Crystal	Symmetry	System	Method	Result
Y12Ni6Zn	Im-3	(321) surface	DFT-r2SCAN	surface formation energy 1.2 J m-2
Ag$_2$Au$_3$	P4/m, no. 83	-	r2SCAN+rVV10	net magnetic moment μ 0.0 μ_B/atom
LaCr$_3$(BO$_3$)$_4$ (lanthanum chromium borate)	R32, no. 155	-	r2SCAN+U, with HSE06's ε∞	highest Γ-point phonon frequency including LO–TO splitting 1451 cm^-1
In$_8$Se	I4/mmm, no. 139	-	DFT-r2SCAN	net magnetic moment μ 0.0 μ_B/atom